Simulation summary

formula	symmetry	case	theory	remark	result	expt.
inverse spinel Fe3O4	-	-	DFT-PBEsol	-	DOS near EF (about ±0.4 eV) 0.507 states/eV per atom; near-EF spin polarization -67.16 %; largest atomic spin magnetic moment 3.480 μ_B	ordered moment 3.82 μB (for Fe, A site, polarized neutron diffraction)
Bi8CoRh2Zn	I4/mmm, No. 139	-	DFT (LDA)	-	DOS near EF (about ±0.4 eV) 0.549 states/eV per atom	-
AgCd2Ce	Pm-3m, No. 221	-	DFT-PBEsol	-	DOS near EF (about ±0.4 eV) 2.488 states/eV per atom; near-EF spin polarization 56.28 %; largest atomic spin magnetic moment 1.130 μ_B; energy relative to the ordered Fm-3m structure 53.66 meV atom⁻¹	-
β-MoTe2	-	-	rev-vdW-DF2	-	DOS near EF (about ±0.4 eV) 0.382 states/eV per atom	-
BaFePtO6	P-31c	-	DFT-PBEsol	-	DOS near EF (about ±0.4 eV) 0.502 states/eV per atom; near-EF spin polarization 23.15 %; largest atomic spin magnetic moment 1.900 μ_B	-
CuFeGa8Rh6	I4/mmm, No. 139	-	N12	-	DOS near EF (about ±0.4 eV) 0.411 states/eV per atom; near-EF spin polarization 1.05 %; largest atomic spin magnetic moment 1.292 μ_B	-
Au3CuMg2Zn10	Cm, No. 8	-	DFT-PBEsol	-	DOS near EF (about ±0.4 eV) 0.267 states/eV per atom	-
Co6Zn3Al2Ga	Cmmm	on the lattice of Ir6Zn3Al2Ga	HSE12	-	DOS near EF (about ±0.4 eV) 0.287 states/eV per atom	-
Fe3Zn	R-3m, No. 166	FM ordering	DFT-r2SCAN	-	DOS near EF (about ±0.4 eV) 0.738 states/eV per atom; near-EF spin polarization -61.98 %; largest atomic spin magnetic moment 2.882 μ_B	-
Ga12Zr	Fm-3m, No. 225	-	TM	-	DOS near EF (about ±0.4 eV) 0.410 states/eV per atom	-
Al3CuTi2W10	Fmm2, No. 42	(001) plane strained biaxially by +1.5%	HISS	-	DOS near EF (about ±0.4 eV) 0.555 states/eV per atom	-
MoSnPt3Se10	P3m1	-	MS-PBEl	-	DOS near EF (about ±0.4 eV) 0.245 states/eV per atom	-
RuAl2	Pnma	-	optB88-vdW	-	DOS near EF (about ±0.4 eV) 0.403 states/eV per atom; relative energy vs. the Fddd polymorph 92.71 meV atom⁻¹	-
AlRu3SnY	P6/mmm, No. 191	-	HISS	-	DOS near EF (about ±0.4 eV) 0.496 states/eV per atom	-
C3MoN3Nb5	P3m1, No. 156	-	DFT-r2SCAN	-	DOS near EF (about ±0.4 eV) 0.382 states/eV per atom	-
1T-TaS2	P-3m1	-	HSE06+D3(BJ)	-	DOS near EF (about ±0.4 eV) 0.372 states/eV per atom; relative energy vs. the Fmm2 polymorph 20.12 meV atom⁻¹	-
Ge2Sc7Te2	Imm2, No. 44	uniaxial strain ε = +0.75% along [001]	DFT-r2SCAN	-	DOS near EF (about ±0.4 eV) 0.877 states/eV per atom; E(ε) − E(0) 0.190 meV atom⁻¹; uniaxial stress σ (positive in tension) 0.615 GPa	-
BrCu2N	P-6m2, No. 187	-	DFT-PBEsol	-	DOS near EF (about ±0.4 eV) 0.364 states/eV per atom	-
Ca2CrO4	I4/mmm, No. 139	magnetic moments reversed on every other (001) plane	DFT-r2SCAN	-	DOS near EF (about ±0.4 eV) 0.302 states/eV per atom; largest atomic spin magnetic moment 1.920 μ_B	-
SrCa3MgIn3	R3m	R3m order with 50% unlike pairs	HSE03	-	DOS near EF (about ±0.4 eV) 0.451 states/eV per atom	-
Cu2Fe	Fmmm, No. 69	under biaxial strain of +1.5% in the (001) plane, other dimensions fixed	DFT-PBEsol	not the ground state	DOS near EF (about ±0.4 eV) 1.288 states/eV per atom; largest atomic spin magnetic moment 2.192 μ_B; average in-plane stress (tensile positive) 4.593 GPa	-
Cu6O8Si	Fm-3m, No. 225	at a pressure of 6 GPa	optB88-vdW	-	DOS near EF (about ±0.4 eV) 0.421 states/eV per atom	-
Mo2S8Ti	C2/m, No. 12	-	r2SCAN-L	-	DOS near EF (about ±0.4 eV) 0.477 states/eV per atom	-
Al2FeSc	Cmcm, No. 63	magnetic moments reversed on every other (100) plane	optPBE-vdW	-	DOS near EF (about ±0.4 eV) 0.950 states/eV per atom; largest atomic spin magnetic moment 0.000 μ_B	-